formula & symmetry & system & method & remark & result \\
\hline
C3NH5Br & P-1 & - & r2SCAN+D3(BJ) & doubtful & hole mass (harmonic mean over directions) 2.669 m_e \\
ordered Cs$_{0.5}$K$_{1.5}$LiSb & Pm, No. 6 & - & PBEsol & - & hole mass (harmonic mean over directions) 1.740 m_e; energy of mixing from K2LiSb and Cs2LiSb in the Cmcm structure 9.643 meV/atom \\
CuAsO$_{2}$ & C2, No. 5 & - & r2SCAN & doubtful: two programs disagree under PBEsol & hole mass (harmonic mean over directions) 1.046 m_e \\
PbFAt & P4/nmm, No. 129 & - & rev-vdW-DF2 & - & hole mass (harmonic mean over directions) 0.722 m_e \\
Na$_{2}$ScO$_{6}$I & R-3, No. 148 & - & LDA & - & hole mass (harmonic mean over directions) 3.554 m_e \\
InGa2Al3P6 & C2 & - & PBEsol & - & hole mass (harmonic mean over directions) 0.273 m_e; shear modulus (Hill average) 44.97 GPa; Young's modulus (Hill average) 114.2 GPa; Poisson's ratio (Hill average) 0.270; Vickers hardness (empirical estimate) 6.791 GPa \\
AgCd2AlS4 & I-42m & - & r2SCAN & doubtful & hole mass (harmonic mean over directions) 1.337 m_e \\
Bi$_{3}$CuGeSe$_{7}$ & P6$_{3}$, No. 173 & - & r2SCAN & doubtful & hole mass (harmonic mean over directions) 1.730 m_e \\
ordered W$_{0.5}$Mo$_{0.5}$S$_{0.5}$Se$_{1.5}$ & P2$_{1}$/m, No. 11 & - & GLLB-SC & - & hole mass (harmonic mean over directions) 0.926 m_e \\
ordered TaPtAl$_{0.5}$In$_{0.5}$ & P-4m2, No. 115 & - & TASK & - & hole mass (harmonic mean over directions) 0.237 m_e \\
K$_{2}$MgGeS$_{4}$ & C2, No. 5 & - & HISS+SOC & doubtful & hole mass (harmonic mean over directions) 1.059 m_e \\
Sn$_{2}$Pb$_{2}$HgSe$_{5}$ & Cm, No. 8 & - & r2SCAN & doubtful: the gap is so narrow that the bands may be inverted & hole mass (harmonic mean over directions) 0.214 m_e \\
CaLaPTe & R3m, No. 160 & - & mBEEF & - & hole mass (harmonic mean over directions) 0.445 m_e \\
CoTeMoO$_{6}$ & P2$_{1}$2$_{1}$2, No. 18 & ultrathin sheet, 1 ML & r2SCAN & not the ground state & hole mass (harmonic mean over directions) 5.805 m_e; largest spin moment on one atom 2.645 μB \\
ordered Mg$_{0.375}$Cd$_{0.125}$Hg$_{0.5}$Se & C2, No. 5 & - & PBEsol & - & hole mass (harmonic mean over directions) 0.519 m_e; energy of mixing from MgHgSe2 and CdHgSe2 in the C2/c structure 2.079 meV/atom \\
AgCoF$_{4}$ & Cmmm, No. 65 & - & r2SCAN+rVV10 & not the ground state; doubtful & hole mass (harmonic mean over directions) 1.681 m_e \\